First-principles data

Within PBEsol, SrCd$_2$In (space group P4/mmm) is found to have a net magnetic moment μ of 0.00 μ_B/atom.
Within r2SCAN+rVV10, LiSr$_2$GeN$_2$ (space group P2$_1$/m) is found to have a net magnetic moment μ of 0.00 μ_B/atom.
Within r2SCAN+rVV10, BaSbF (space group I4/mmm) is found to have a net magnetic moment μ of 0.00 μ_B/atom.
Mg$_2$RhAl (space group F$\bar{4}$3m) was studied in PBEsol, where its net magnetic moment μ equals 0.00 μ_B/atom.